Crystal & Space group & System & Theory & net magnetic moment μ [μ_B/atom] & experiment \\
\hline
MgMnMo2O8 & P2 & +1% biaxial strain in the (010) plane, other dimensions held & DFT (PBEsol) & 0.4 & - \\
AuNi$_{3}$ & I4/mmm & fixed Ni$_{3}$Cu cell & DFT (PBEsol) & 0.4 & unstrained Ni0.75Au0.25 (alloy, Fm-3m): saturation moment per atom 0.32 μB (quenched solid solution, from saturation magnetisation extrapolated to 0 K) \\